Relaxed structures from a DFT study of a neutral As atom on N's site in H-covered AlN(000-1); H on three top atoms in four

They can include metastable forms, forms that only their symmetry keeps from distorting, and reference structures, such as a clean host or a free molecule. Many lattices were held, and may come from another functional. Learned potentials proposed many of the starting structures, and made any amorphous part.

A slab (60 Al, 1 As, 27 H and 62 N atoms), relaxed in r2SCAN+rVV10 with the first 45 atoms held:
150
Lattice="10.7519 0 0 -5.3759 9.3114 0 0 0 27.5" pbc="T T F"
H 3.158 0.852 6
H 8.435 2.309 6
H -0.841 3.047 6
H -2.218 3.955 6
H 3.059 5.413 6
H 4.535 6.151 6
H 3.158 7.059 6
H -2.317 8.517 6
H -0.841 9.255 6
N 3.584 0 6.337
N -1.792 3.104 6.337
N 3.584 6.208 6.337
H 8.96 0 6.707
H 0.896 1.552 6.707
H 6.272 1.552 6.707
H 3.584 3.104 6.707
H 0.896 4.656 6.707
H 6.272 4.656 6.707
H -1.792 6.208 6.707
H -4.48 7.76 6.707
H 0.896 7.76 6.707
Al 3.584 0 8.287
Al 8.96 0 8.287
Al 0.896 1.552 8.287
Al 6.272 1.552 8.287
Al -1.792 3.104 8.287
Al 3.584 3.104 8.287
Al 0.896 4.656 8.287
Al 6.272 4.656 8.287
Al -1.792 6.208 8.287
Al 3.584 6.208 8.287
Al -4.48 7.76 8.287
Al 0.896 7.76 8.287
N 1.792 0 8.875
N 7.168 0 8.875
N -0.896 1.552 8.875
N 4.48 1.552 8.875
N 1.792 3.104 8.875
N 7.168 3.104 8.875
N -0.896 4.656 8.875
N 4.48 4.656 8.875
N -3.584 6.208 8.875
N 1.792 6.208 8.875
N -0.896 7.76 8.875
N 4.48 7.76 8.875
Al 1.794 0.002 10.76
Al 7.167 0 10.752
Al -0.895 1.555 10.761
Al 4.477 1.551 10.761
Al 1.791 3.104 10.752
Al 7.171 3.104 10.76
Al -0.895 4.652 10.761
Al 4.477 4.657 10.761
Al -3.584 6.207 10.752
Al 1.794 6.206 10.76
Al -0.897 7.762 10.761
Al 4.479 7.757 10.761
N 3.582 0.001 11.377
N 8.963 0.003 11.365
N 0.898 1.553 11.379
N 6.27 1.555 11.37
N -1.791 3.104 11.38
N 3.581 3.104 11.374
N 0.897 4.655 11.379
N 6.269 4.653 11.37
N -1.789 6.205 11.366
N 3.582 6.206 11.377
N -4.479 7.763 11.37
N 0.897 7.756 11.37
Al 8.963 0.003 13.241
Al 6.271 1.559 13.249
Al 6.271 4.649 13.249
Al -1.789 6.204 13.241
Al 3.577 0.003 13.258
Al 0.901 1.552 13.262
Al -1.79 3.103 13.263
Al 3.577 3.103 13.253
Al 0.9 4.656 13.262
Al 3.578 6.204 13.258
Al -4.478 7.764 13.25
Al 0.899 7.754 13.251
N 7.17 0.003 13.846
N -3.582 6.204 13.846
N -0.899 7.758 13.849
N 4.477 7.76 13.848
N 1.789 0.003 13.889
N -0.89 1.549 13.872
N 4.477 1.559 13.867
N 1.791 3.104 13.898
N 7.171 3.104 13.874
N 4.477 4.649 13.867
N -0.891 4.658 13.872
N 1.789 6.205 13.889
Al 7.158 0.008 15.717
Al 4.483 1.546 15.743
Al 4.483 4.662 15.743
Al 7.158 6.2 15.717
Al 4.482 7.749 15.719
Al -0.894 7.77 15.719
Al -0.885 1.559 15.751
Al 1.776 3.104 15.788
Al 7.172 3.104 15.767
Al -0.885 4.648 15.751
Al 1.794 6.213 15.788
Al -3.582 9.306 15.787
N 6.267 1.543 16.35
N -1.795 6.213 16.349
N 3.604 6.209 16.349
N 6.258 7.731 16.335
N 0.883 7.788 16.335
N -1.772 9.31 16.349
N 3.581 9.306 16.349
N 0.892 1.558 16.423
N -1.774 3.104 16.355
N 3.577 3.104 16.41
N 0.892 4.649 16.423
N 6.267 4.665 16.35
Al 6.316 1.617 18.238
Al 8.897 3.104 18.243
Al 6.317 4.59 18.239
Al -1.808 6.223 18.204
Al 3.531 6.229 18.235
Al -4.451 7.757 18.219
Al 0.925 7.761 18.219
Al -1.844 9.291 18.234
Al 3.567 9.297 18.204
Al 0.908 1.348 18.322
Al 3.619 3.104 18.273
Al 0.907 4.859 18.322
N 7.165 0.026 18.808
N 4.5 1.525 18.804
N 9.827 1.53 18.805
N 7.173 3.103 18.788
N -0.925 4.678 18.805
N 4.5 4.683 18.804
N 7.165 6.182 18.808
N 1.824 6.322 18.774
N -0.883 7.755 18.8
N 4.493 7.765 18.801
N -3.552 9.197 18.774
H 7.177 0.009 19.83
H 4.49 1.509 19.827
H 9.815 1.537 19.828
H -0.938 4.671 19.829
H 4.49 4.699 19.827
H -3.574 6.199 19.83
H -0.882 7.741 19.824
H 4.495 7.78 19.824
As 1.58 3.104 19.883
H 3.013 3.105 20.372

A slab (60 Al, 1 As, 27 H and 62 N atoms), relaxed in r2SCAN+rVV10 with the first 45 atoms held:
150
Lattice="10.7519 0 0 -5.3759 9.3114 0 0 0 27.5" pbc="T T F"
H 3.158 0.852 6
H 8.435 2.309 6
H -0.841 3.047 6
H -2.218 3.955 6
H 3.059 5.413 6
H 4.535 6.151 6
H 3.158 7.059 6
H -2.317 8.517 6
H -0.841 9.255 6
N 3.584 0 6.337
N -1.792 3.104 6.337
N 3.584 6.208 6.337
H 8.96 0 6.707
H 0.896 1.552 6.707
H 6.272 1.552 6.707
H 3.584 3.104 6.707
H 0.896 4.656 6.707
H 6.272 4.656 6.707
H -1.792 6.208 6.707
H -4.48 7.76 6.707
H 0.896 7.76 6.707
Al 3.584 0 8.287
Al 8.96 0 8.287
Al 0.896 1.552 8.287
Al 6.272 1.552 8.287
Al -1.792 3.104 8.287
Al 3.584 3.104 8.287
Al 0.896 4.656 8.287
Al 6.272 4.656 8.287
Al -1.792 6.208 8.287
Al 3.584 6.208 8.287
Al -4.48 7.76 8.287
Al 0.896 7.76 8.287
N 1.792 0 8.875
N 7.168 0 8.875
N -0.896 1.552 8.875
N 4.48 1.552 8.875
N 1.792 3.104 8.875
N 7.168 3.104 8.875
N -0.896 4.656 8.875
N 4.48 4.656 8.875
N -3.584 6.208 8.875
N 1.792 6.208 8.875
N -0.896 7.76 8.875
N 4.48 7.76 8.875
Al 1.794 0 10.759
Al 7.168 0 10.754
Al 4.479 1.55 10.76
Al -0.896 1.553 10.76
Al 1.792 3.103 10.752
Al 7.17 3.104 10.76
Al -0.897 4.654 10.762
Al 4.479 4.658 10.762
Al -3.584 6.208 10.752
Al 1.794 6.208 10.76
Al -0.897 7.762 10.761
Al 4.48 7.758 10.76
N 3.581 0 11.379
N 8.963 0 11.371
N 0.897 1.548 11.375
N 6.27 1.554 11.373
N -1.791 3.102 11.376
N 3.585 3.102 11.371
N 0.897 4.656 11.372
N 6.273 4.656 11.372
N -1.791 6.209 11.372
N 3.584 6.21 11.376
N -4.478 7.763 11.375
N 0.894 7.757 11.373
Al 8.965 0 13.25
Al 3.582 3.099 13.25
Al 3.579 0 13.259
Al 0.899 1.547 13.255
Al 6.273 1.555 13.253
Al 8.958 3.102 13.257
Al 0.898 4.657 13.253
Al 6.274 4.654 13.254
Al -1.794 6.212 13.251
Al 3.583 6.209 13.257
Al -4.476 7.764 13.255
Al 0.897 7.757 13.254
N 1.792 0 13.901
N 7.173 0 13.853
N 4.476 1.547 13.872
N -0.889 1.55 13.872
N 1.79 3.098 13.87
N 7.168 3.104 13.874
N -0.898 4.659 13.855
N 4.478 4.651 13.854
N -3.586 6.213 13.871
N 1.792 6.207 13.874
N -0.899 7.764 13.872
N 4.487 7.761 13.872
Al 7.161 0 15.726
Al -0.889 1.558 15.75
Al 1.783 3.101 15.749
Al -0.891 4.649 15.727
Al 4.484 4.662 15.727
Al 7.159 6.21 15.749
Al 1.792 0 15.794
Al 4.483 1.543 15.75
Al 7.168 3.104 15.766
Al 1.792 6.207 15.767
Al -0.893 7.768 15.75
Al 4.487 7.753 15.75
N 3.6 6.202 16.35
N 3.583 0 16.418
N 8.958 0 16.355
N 6.269 1.536 16.35
N 0.897 1.551 16.418
N -1.776 3.108 16.35
N 3.585 3.105 16.354
N 0.885 4.644 16.35
N 6.26 4.667 16.35
N -1.791 6.206 16.355
N -4.479 7.76 16.418
N 0.893 7.775 16.35
Al 8.95 0 18.211
Al 6.334 1.614 18.242
Al 3.589 3.112 18.211
Al 8.875 3.126 18.241
Al 6.295 4.571 18.242
Al 0.919 4.74 18.242
Al -1.787 6.199 18.211
Al 3.499 6.185 18.241
Al 0.959 7.697 18.242
Al 3.633 0 18.316
Al 0.872 1.594 18.316
Al 6.248 7.717 18.316
N 7.166 0 18.81
N 4.536 1.593 18.799
N 9.793 1.579 18.798
N 7.168 3.104 18.793
N 1.801 3.172 18.799
N -0.894 4.653 18.81
N 4.482 4.658 18.81
N 7.176 6.139 18.799
N 1.792 6.207 18.793
N -0.84 7.718 18.799
N 4.417 7.732 18.799
As 1.792 0 19.824
H 7.176 -0.001 19.834
H 9.801 1.542 19.821
H 4.5 1.604 19.822
H 1.828 3.146 19.822
H 4.476 4.648 19.834
H -0.9 4.662 19.833
H -3.547 6.163 19.822
H -0.876 7.706 19.822
H 4.424 7.768 19.821

A slab (60 Al, 1 As, 27 H and 62 N atoms), relaxed in r2SCAN+rVV10 with the first 45 atoms held:
150
Lattice="10.7519 0 0 -5.3759 9.3114 0 0 0 27.5" pbc="T T F"
H 3.158 0.852 6
H 8.435 2.309 6
H -0.841 3.047 6
H -2.218 3.955 6
H 3.059 5.413 6
H 4.535 6.151 6
H 3.158 7.059 6
H -2.317 8.517 6
H -0.841 9.255 6
N 3.584 0 6.337
N -1.792 3.104 6.337
N 3.584 6.208 6.337
H 8.96 0 6.707
H 0.896 1.552 6.707
H 6.272 1.552 6.707
H 3.584 3.104 6.707
H 0.896 4.656 6.707
H 6.272 4.656 6.707
H -1.792 6.208 6.707
H -4.48 7.76 6.707
H 0.896 7.76 6.707
Al 3.584 0 8.287
Al 8.96 0 8.287
Al 0.896 1.552 8.287
Al 6.272 1.552 8.287
Al -1.792 3.104 8.287
Al 3.584 3.104 8.287
Al 0.896 4.656 8.287
Al 6.272 4.656 8.287
Al -1.792 6.208 8.287
Al 3.584 6.208 8.287
Al -4.48 7.76 8.287
Al 0.896 7.76 8.287
N 1.792 0 8.875
N 7.168 0 8.875
N -0.896 1.552 8.875
N 4.48 1.552 8.875
N 1.792 3.104 8.875
N 7.168 3.104 8.875
N -0.896 4.656 8.875
N 4.48 4.656 8.875
N -3.584 6.208 8.875
N 1.792 6.208 8.875
N -0.896 7.76 8.875
N 4.48 7.76 8.875
Al -3.582 6.206 10.75
Al 1.792 0.003 10.767
Al 7.164 0 10.751
Al 4.483 1.55 10.756
Al -0.894 1.554 10.768
Al 1.791 3.102 10.759
Al 7.167 3.104 10.758
Al -0.899 4.657 10.756
Al 4.48 4.661 10.759
Al 1.797 6.21 10.758
Al -0.896 7.759 10.759
Al 4.478 7.755 10.756
N 3.59 0 11.369
N 0.896 1.551 11.4
N 6.271 1.554 11.38
N 3.593 3.104 11.362
N 8.955 3.11 11.367
N 0.893 4.664 11.364
N 6.272 4.655 11.374
N -1.791 6.208 11.376
N 3.584 6.209 11.384
N 0.896 7.758 11.375
N 6.27 7.755 11.366
N 3.582 9.305 11.361
Al 3.604 3.109 13.233
Al 8.94 3.117 13.241
Al 0.895 4.68 13.238
Al 6.272 7.744 13.24
Al -1.778 9.305 13.243
Al 3.57 9.297 13.233
Al 0.897 1.551 13.302
Al 6.267 1.555 13.265
Al 6.274 4.653 13.255
Al -1.789 6.204 13.257
Al 3.586 6.214 13.269
Al 0.898 7.756 13.255
N 9.812 1.549 13.829
N 1.817 3.141 13.828
N 4.468 1.551 13.88
N 7.156 3.105 13.889
N -0.892 4.649 13.87
N 4.486 4.662 13.873
N -3.578 6.2 13.875
N 1.798 6.218 13.89
N -0.891 7.751 13.876
N 4.488 7.77 13.88
N -3.563 9.276 13.852
N 1.784 9.31 13.872
Al 9.599 1.558 15.676
Al 1.915 3.33 15.676
Al -3.461 9.099 15.715
Al 4.457 1.538 15.769
Al 7.112 3.113 15.794
Al -0.878 4.625 15.756
Al 4.523 4.703 15.757
Al 7.179 6.16 15.761
Al 1.812 6.261 15.794
Al -0.86 7.726 15.761
Al 4.505 7.773 15.769
Al 1.73 9.298 15.756
N 6.24 1.536 16.376
N 8.891 3.131 16.385
N 3.648 3.162 16.395
N 0.907 4.729 16.386
N 6.267 4.668 16.393
N -1.777 6.183 16.376
N 3.615 6.228 16.375
N 6.294 7.674 16.414
N 0.888 7.77 16.394
N -1.729 9.25 16.414
N 3.502 9.285 16.395
As 0.882 1.576 16.642
Al -1.776 6.18 18.237
Al 8.97 0.016 18.267
Al 6.293 1.597 18.272
Al 3.565 3.103 18.268
Al 8.898 3.073 18.296
Al 6.311 4.582 18.286
Al 0.954 4.695 18.296
Al 3.535 6.213 18.271
Al 0.94 7.689 18.286
Al -4.413 7.812 18.327
Al -1.87 9.281 18.327
N 4.466 1.54 18.832
N 7.163 3.08 18.829
N -0.878 4.625 18.825
N 4.488 4.657 18.845
N -3.564 6.177 18.847
N 1.815 6.201 18.829
N -0.88 7.727 18.847
N 4.498 7.766 18.831
N 1.787 9.305 18.846
Al 0.944 1.468 18.946
N 9.78 1.537 19.122
N 1.842 3.162 19.122
N -3.525 9.21 19.118
H -0.879 4.626 19.849
H 7.16 0.004 19.869
H 4.453 1.562 19.856
H 4.481 4.665 19.869
H -3.527 6.185 19.871
H -0.906 7.699 19.871
H 4.485 7.788 19.855
H 9.388 1.55 20.07
H 2.027 3.508 20.07

A slab (60 Al, 1 As, 27 H and 62 N atoms), relaxed in r2SCAN+rVV10 with the first 45 atoms held:
150
Lattice="10.7519 0 0 -5.3759 9.3114 0 0 0 27.5" pbc="T T F"
H 3.158 0.852 6
H 8.435 2.309 6
H -0.841 3.047 6
H -2.218 3.955 6
H 3.059 5.413 6
H 4.535 6.151 6
H 3.158 7.059 6
H -2.317 8.517 6
H -0.841 9.255 6
N 3.584 0 6.337
N -1.792 3.104 6.337
N 3.584 6.208 6.337
H 8.96 0 6.707
H 0.896 1.552 6.707
H 6.272 1.552 6.707
H 3.584 3.104 6.707
H 0.896 4.656 6.707
H 6.272 4.656 6.707
H -1.792 6.208 6.707
H -4.48 7.76 6.707
H 0.896 7.76 6.707
Al 3.584 0 8.287
Al 8.96 0 8.287
Al 0.896 1.552 8.287
Al 6.272 1.552 8.287
Al -1.792 3.104 8.287
Al 3.584 3.104 8.287
Al 0.896 4.656 8.287
Al 6.272 4.656 8.287
Al -1.792 6.208 8.287
Al 3.584 6.208 8.287
Al -4.48 7.76 8.287
Al 0.896 7.76 8.287
N 1.792 0 8.875
N 7.168 0 8.875
N -0.896 1.552 8.875
N 4.48 1.552 8.875
N 1.792 3.104 8.875
N 7.168 3.104 8.875
N -0.896 4.656 8.875
N 4.48 4.656 8.875
N -3.584 6.208 8.875
N 1.792 6.208 8.875
N -0.896 7.76 8.875
N 4.48 7.76 8.875
Al 4.498 1.535 10.749
Al 9.833 1.545 10.749
Al -0.918 4.662 10.749
Al 4.498 4.673 10.749
Al 1.798 6.231 10.748
Al -3.579 9.288 10.748
Al 7.167 0 10.757
Al 1.792 3.104 10.792
Al 7.177 3.104 10.771
Al -3.584 6.207 10.756
Al -0.9 7.768 10.772
Al 4.476 7.751 10.771
N 0.867 1.5 11.325
N 3.644 3.104 11.32
N 0.867 4.707 11.325
N 3.578 0.008 11.397
N 6.286 1.553 11.394
N -1.784 3.104 11.397
N 6.286 4.655 11.394
N -1.798 6.22 11.388
N 3.579 6.2 11.398
N 6.266 7.748 11.392
N 0.889 7.77 11.393
N 3.577 9.299 11.388
Al 0.751 1.291 13.176
Al 3.885 3.104 13.168
Al 0.75 4.917 13.176
Al 3.566 0.024 13.293
Al 6.336 1.544 13.288
Al -1.77 3.103 13.292
Al 6.336 4.663 13.288
Al 3.567 6.184 13.293
Al -1.832 6.256 13.277
Al 6.253 7.704 13.285
Al 0.877 7.815 13.286
Al 3.544 9.263 13.277
N 7.17 -0.001 13.911
N 4.568 1.525 13.906
N 9.788 1.487 13.903
As 1.797 3.104 13.947
N 7.195 3.103 13.92
N -0.964 4.72 13.902
N 4.568 4.682 13.907
N -3.582 6.208 13.911
N 1.771 6.298 13.924
N 4.467 7.737 13.899
N -0.91 7.782 13.899
N -3.605 9.221 13.924
Al 1.775 0.003 15.836
Al -0.879 1.547 15.793
Al 4.488 1.56 15.8
Al 7.181 3.103 15.829
Al 4.488 4.647 15.8
Al -0.88 4.659 15.793
Al 1.775 6.203 15.837
Al 7.158 6.209 15.79
Al 4.479 7.738 15.785
Al -0.897 7.78 15.785
Al 1.782 9.309 15.79
Al 1.779 3.103 16.182
N 3.588 0.015 16.416
N 6.273 1.539 16.417
N -1.758 3.103 16.408
N 6.274 4.668 16.417
N -1.794 6.217 16.417
N 3.588 6.191 16.416
N 6.258 7.741 16.423
N 0.882 7.777 16.423
N 3.582 9.301 16.417
N 0.855 1.514 16.554
N 3.641 3.103 16.563
N 0.855 4.692 16.554
Al 6.316 1.607 18.309
Al 8.904 3.103 18.308
Al 6.316 4.599 18.309
Al -1.788 6.209 18.275
Al 3.522 6.209 18.321
Al 0.938 7.707 18.316
Al -4.438 7.811 18.316
Al -1.854 9.309 18.32
Al 3.588 9.309 18.275
Al 0.916 1.451 18.429
Al 3.636 3.103 18.409
Al 0.916 4.756 18.429
N 7.177 3.103 18.845
N 7.175 0.003 18.875
N 4.506 1.523 18.937
N 9.837 1.548 18.931
N 1.797 3.103 18.939
N -0.915 4.658 18.931
N 4.506 4.683 18.937
N -3.577 6.204 18.875
N 1.814 6.24 18.924
N -0.886 7.757 18.871
N 4.49 7.761 18.872
N -3.562 9.278 18.925
H 9.736 1.545 19.95
H -1.016 4.661 19.95
H -3.561 6.208 19.898
H -0.902 7.745 19.895
H 4.474 7.773 19.896
H 1.814 9.309 19.899
H 4.539 1.461 19.957
H 1.8 3.103 19.964
H 4.539 4.744 19.958

A slab (60 Al, 1 As, 27 H and 62 N atoms), relaxed in r2SCAN+rVV10 with the first 45 atoms held:
150
Lattice="10.7519 0 0 -5.3759 9.3114 0 0 0 27.5" pbc="T T F"
H 3.158 0.852 6
H 8.435 2.309 6
H -0.841 3.047 6
H -2.218 3.955 6
H 3.059 5.413 6
H 4.535 6.151 6
H 3.158 7.059 6
H -2.317 8.517 6
H -0.841 9.255 6
N 3.584 0 6.337
N -1.792 3.104 6.337
N 3.584 6.208 6.337
H 8.96 0 6.707
H 0.896 1.552 6.707
H 6.272 1.552 6.707
H 3.584 3.104 6.707
H 0.896 4.656 6.707
H 6.272 4.656 6.707
H -1.792 6.208 6.707
H -4.48 7.76 6.707
H 0.896 7.76 6.707
Al 3.584 0 8.287
Al 8.96 0 8.287
Al 0.896 1.552 8.287
Al 6.272 1.552 8.287
Al -1.792 3.104 8.287
Al 3.584 3.104 8.287
Al 0.896 4.656 8.287
Al 6.272 4.656 8.287
Al -1.792 6.208 8.287
Al 3.584 6.208 8.287
Al -4.48 7.76 8.287
Al 0.896 7.76 8.287
N 1.792 0 8.875
N 7.168 0 8.875
N -0.896 1.552 8.875
N 4.48 1.552 8.875
N 1.792 3.104 8.875
N 7.168 3.104 8.875
N -0.896 4.656 8.875
N 4.48 4.656 8.875
N -3.584 6.208 8.875
N 1.792 6.208 8.875
N -0.896 7.76 8.875
N 4.48 7.76 8.875
Al 1.794 3.123 10.742
Al 7.17 6.188 10.742
Al 1.794 0 10.798
Al 7.174 0 10.759
Al 4.495 1.562 10.751
Al 9.836 1.562 10.751
Al 7.17 3.104 10.762
Al -0.901 4.66 10.768
Al 4.475 4.651 10.768
Al 1.794 6.207 10.762
Al -0.881 7.75 10.751
Al 4.46 7.75 10.751
N 3.629 0 11.34
N 0.873 1.59 11.336
N 6.249 7.722 11.336
N 8.969 0 11.385
N 6.285 1.554 11.387
N 3.581 3.096 11.385
N 8.952 3.115 11.391
N 6.265 4.643 11.387
N 0.889 4.669 11.387
N -1.795 6.215 11.385
N 3.576 6.196 11.391
N 0.909 7.757 11.387
Al 3.84 0 13.192
Al 0.768 1.773 13.187
Al 6.144 7.538 13.187
Al 8.985 0 13.275
Al 6.33 1.565 13.277
Al 3.572 3.082 13.274
Al 8.919 3.149 13.281
Al 6.254 4.598 13.278
Al 0.878 4.713 13.278
Al -1.804 6.23 13.275
Al 3.543 6.163 13.281
Al 0.954 7.746 13.278
N 7.195 0 13.89
N 4.565 1.582 13.895
N 9.788 1.61 13.895
N 7.167 3.104 13.921
N 1.775 3.192 13.893
N 4.466 4.632 13.891
N -0.91 4.68 13.892
N 7.151 6.119 13.893
N 1.791 6.207 13.921
N -0.811 7.729 13.895
N 4.412 7.701 13.895
As 1.791 0 14.112
Al 7.174 0 15.773
Al 4.492 1.524 15.784
Al -0.878 1.576 15.783
Al 1.761 3.1 15.782
Al 7.168 3.104 15.817
Al 4.477 4.65 15.774
Al -0.899 4.661 15.774
Al 1.792 6.208 15.817
Al 7.137 6.211 15.782
Al 4.498 7.735 15.783
Al -0.884 7.787 15.784
Al 1.791 0 16.429
N 8.982 0 16.41
N 6.28 1.538 16.409
N -1.785 3.118 16.409
N 3.573 3.085 16.411
N 0.88 4.656 16.409
N 6.256 4.655 16.409
N -1.803 6.227 16.411
N 3.591 6.193 16.409
N 0.904 7.773 16.409
N 3.707 0 16.562
N 0.834 1.659 16.562
N 6.21 7.653 16.562
Al 8.961 0 18.273
Al 6.313 1.613 18.295
Al 3.583 3.103 18.273
Al 8.886 3.109 18.295
Al 6.304 4.589 18.294
Al 0.928 4.723 18.294
Al -1.793 6.208 18.273
Al 3.51 6.202 18.295
Al 0.937 7.699 18.295
Al 3.613 0 18.418
Al 0.882 1.577 18.417
Al 6.258 7.734 18.417
N 1.792 0 18.659
N 7.164 0 18.863
N 4.502 1.582 18.946
N 9.819 1.556 18.946
N 1.807 3.138 18.946
N 7.168 3.104 18.858
N -0.894 4.652 18.863
N 4.482 4.659 18.863
N 1.792 6.208 18.858
N 7.183 6.173 18.946
N -0.874 7.729 18.946
N 4.443 7.755 18.946
H 7.175 0 19.887
H 4.476 4.65 19.886
H -0.9 4.662 19.886
H 9.693 1.558 19.961
H 4.567 1.69 19.961
H 1.867 3.248 19.962
H 7.243 6.063 19.962
H -0.81 7.621 19.961
H 4.317 7.753 19.961
